formula	symmetry	case	theory	remark	theoretical electronic gap between occupied and empty levels [eV]
graphite (C)	P6₃/mmc	-	HSEsol	-	0.000
Al3As2Sb	P3m1	neutral Al interstitial, 48-atom cell	LDA	-	0.000
AlGaInSb₃	Pmm2	-	PBEsol	-	0.151
FeNaO₂	C2/m	-	PBE	doubtful	0.170